DFT results

| Crystal | Space group | System | Theory | Remark | Result |
|---|---|---|---|---|---|
| Mo3Sb7 | Im-3m | Cd substituting for Sb (7-fold site), 7.14% Cd | PBEsol | doubtful: the average over energy may be far from the value at the Fermi level itself, and can even change the other way | electronic density of states near the Fermi level (within about 0.4 eV) 0.659 states/eV per atom |
| TaNb5C6 | P-6, hexagonal | neutral Nb-site vacancy (site 2 of 4), 36-site supercell | r²SCAN+rVV10 | - | electronic density of states near the Fermi level (within about 0.4 eV) 0.309 states/eV per atom |
| (110) Heusler MnNi2Sb surface | - | d_slab = 4.2 Å | LDA | - | work function 4.38 eV |
| In2Ga3AlN6 | P3m1, trigonal | Ti incorporated on the Al sublattice, 1 out of 4 | PBE | doubtful | total spin magnetic moment of the cell 0.127 Bohr magnetons; maximum site-projected spin moment 0.108 Bohr magnetons |